At the HSE06 on r²SCAN geometries level, substitutional Mo on the Si site at the 30° Shockley partial dislocation in Si (#227) (Burgers vector 1/6⟨112⟩, line along ⟨110⟩, glide plane (111), core structure: glide set, with its core atoms paired along the line, one defect per 15.4 Å of line) (remark: not checked against measurements) shows a most stable charge state (at the core, Fermi level at mid-gap) of 0.00 e, a most stable charge state (in the bulk, Fermi level at mid-gap) of 0.00 e, a transition level above the bulk valence band (+1/0, at the core) of 0.44 eV, a transition level above the bulk valence band (0/-1, at the core) of 0.75 eV and a transition level above the bulk valence band (0/-1, in the bulk) of 1.12 eV.